Simulation summary

[GGA-PBEsol] TiRh7 (Fm-3m), under biaxial strain of -2% in the (110) plane (remark: doubtful: the k-mesh, or the interpolation on it, may be too coarse): average DOS within approximately ±0.2 eV of the Fermi level = 0.832 states/eV per atom
[r²SCAN] MnPtFe6 (P-6m2): magnetic moment = 2.7 Bohr magnetons per atom
[r²SCAN] Pt2Cu3Ga2 (R3m), -1.5% axial strain in the [0001] direction: average Poisson strain = 0.543 %
[r2SCAN+rVV10] SiBr4 (C2/c): onset of the high-absorption region (α ≥ 10/μm) = 5.382 eV, R(589 nm) = 7.845 %, RI at 589 nm = 1.778, k (589 nm) = 0.000, RI at 193 nm = 2.486, k (193 nm) = 0.384
[LDA] HgMg3S3Te (P3m1) (remark: doubtful: it includes the strain energy of another functional's geometry): ΔHf = -1.0 eV/atom
[r2SCAN+SOC] Ba2IrO6 (Fm-3m), under biaxial strain of +4.5% in the (110) plane: calculated Eg = 0.0 eV
[r²SCAN] Sn5CdSe6 (C2/m): ΔHf = -0.4 eV/atom
[MS-B86bl] Sr2Pd3CuBi4 (P-4m2) (remark: doubtful: it includes the strain energy of another functional's geometry): ΔHf = -0.5 eV/atom